DFT results

| Crystal | Functional | Remark | log10(k∞,max/s⁻¹) at 200 °C | log10(k∞,max/s⁻¹) at 300 °C | log10(k∞,max/s⁻¹) at 400 °C |
|---|---|---|---|---|---|
| the gas-phase reaction CuCp(PH3) → CuCp + PH3 | a collision-limit estimate on r2SCAN-D4//PBE0-D3(BJ) | not checked against measurements | -6.1 | -2.0 | 0.9 |